crystal & space group & method & remark & formation energy [eV/atom] \\
\hline
Ba$_{2}$PbCaSe$_{3}$S & #1 & HSE & - & -1.82 \\
Pb$_{5}$SSe$_{4}$ & #71 & GGA-PBEsol & - & -0.54 \\
MgHg$_{7}$S$_{2}$Te$_{6}$ & #6 & PET-OMat-S (machine-learned potential) & - & -0.26 \\
Y$_{4}$SeS$_{7}$ & #1 & r2SCAN+D3(BJ)-ATM & - & -2.07 \\
Ca$_{4}$FeMnNiC$_{5}$ & #8 & PET-OMat-S (machine-learned potential) & - & -0.10 \\
HfCu$_{2}$ & #191 & LDA & doubtful: it includes the strain energy of another functional's geometry & -0.15 \\
La3Al4Sn2 & C2/m & r²SCAN & - & -0.66 \\
HRhS$_{2}$ & #31 & MACE-MPA-0+D3(BJ) (machine-learned potential) & - & -0.43 \\